Computed values

Within rev-vdW-DF2//r2SCAN+rVV10, the removal of one surface atom as GeH3(g) on Ge(111), with one H on each top Ge atom, after adsorbing 9.6 H per nm² (1.25 nm² cell) (remark: not checked against measurements; a rebuilt layer, which a real surface needn't reach; an upper bound) is found to have a ΔE_rem (minimum over sites found, any ligands supplied by the surface) of 2.72 eV.

The removal of one surface atom as SiF2(g) on silicon (111) surface, initially bare with a (2×2) adatom and rest-atom structure, with 5.2 × 10¹⁴ F atoms/cm² adsorbed (1.53 nm² supercell) was studied in rev-vdW-DF2//r2SCAN+rVV10 (remark: not checked against measurements; a rebuilt layer, which a real surface needn't reach; an upper bound), where its ΔE_rem (minimum over sites found, any ligands supplied by the surface) equals 2.43 eV.